{"compound": "HfZrNbGeO8", "space_group": "I-4", "method": "DFT (PBEsol)", "volume [Å³/atom]": 10.6}